Computed values

* CuSn5O6 in P4mm: rev-vdW-DF2 density of states within about 0.4 eV of the Fermi energy 0.141 states/eV per atom
* NbW2MoSe8 in P-6m2: rev-vdW-DF2 density of states within about 0.4 eV of the Fermi energy 0.251 states/eV per atom
* tetragonal Mo5Si3 in I4/mcm: DFT (LDA) density of states within about 0.4 eV of the Fermi energy 0.635 states/eV per atom
* HfZr3C4 in Cmmm, Y_Hf, -2.4% biaxial strain in the (110) plane, 1/4 doping: DFT (r2SCAN) density of states within about 0.4 eV of the Fermi energy 0.144 states/eV per atom
* A15 Nb3Sn, Sn_Nb (q = 0), cell size N_atoms = 32: DFT (LDA) density of states within about 0.4 eV of the Fermi energy 0.949 states/eV per atom
* Si4CGe3 in Amm2, H_i (q = 0), cell size N_atoms = 32: DFT (LDA) density of states within about 0.4 eV of the Fermi energy 0.131 states/eV per atom
* Hf2CN in R-3m, V_C (q = 0), cell size N_atoms = 28: DFT-PBE density of states within about 0.4 eV of the Fermi energy 0.251 states/eV per atom
* W3MoSi8 in Cmmm: DFT-PBEsol density of states within about 0.4 eV of the Fermi energy 0.126 states/eV per atom, VRH shear modulus G 197.6 GPa, VRH-averaged elastic modulus E 460.7 GPa, isotropic Poisson ratio (VRH) 0.166, longitudinal wave velocity of the polycrystalline aggregate 7.389 km/s, polycrystalline transverse sound velocity 4.676 km/s
* NiSi2 in Fm-3m: DFT-PBEsol density of states within about 0.4 eV of the Fermi energy 0.287 states/eV per atom
* Ta4NbN5 in P-6m2: DFT (r2SCAN) density of states within about 0.4 eV of the Fermi energy 0.048 states/eV per atom
* Zr2CN in P-3m1, V_Zr (q = 0) (next to 3 C and 3 N), cell size N_atoms = 36: DFT-PBE density of states within about 0.4 eV of the Fermi energy 0.253 states/eV per atom
* NbWAl6 in P4/mmm: DFT (r2SCAN) density of states within about 0.4 eV of the Fermi energy 0.402 states/eV per atom